First-principles data

Crystal & Symmetry & Theory & Bandgap calculated with G0W0 [eV] \\
\hline
Ba$_{3}$CaO$_{4}$ & Amm2 & G0W0@r2SCAN & 4.37 \\
Rb$_{3}$NaMg$_{6}$Sn$_{2}$O$_{12}$ & C2/m & G0W0@r2SCAN & 5.93 \\
Cs$_{3}$TaP$_{8}$ & I4/mcm & G0W0@r2SCAN & 2.42 \\
K6ZnAs2Te & R-3m & G0W0@r2SCAN & 2.23 \\
CrSn$_{4}$O$_{11}$ & P$\bar{1}$ & G0W0@r2SCAN & 3.86 \\
beryllium hydrogencarbonate & P4$_{1}$22 & G0W0@r2SCAN & 10.33 \\
Sr$_{3}$Hf$_{2}$O$_{7}$ & Ccce & G0W0@r2SCAN & 6.32 \\
Li6Nb5WOF35 & P1 & G0W0@r2SCAN & 7.84 \\